potassium sodium lithium antimonide KNaLiSb [R3m]
functional: HSEsol
calculated energy band gap: 0.68 eV